First-principles data

Crystal, Space group, Case, Functional, Result
Zr4Co7Ge6, Im-3m, "Mn substituting for Zr, 12.5% Mn", DFT-r2SCAN, spin polarisation near the Fermi level 19.01 %; largest local spin magnetic moment μ_spin 3.982 Bohr magnetons
Li2MgS4Si, I-42m, -, optB88-vdW, CBM effective mass 0.32 mₑ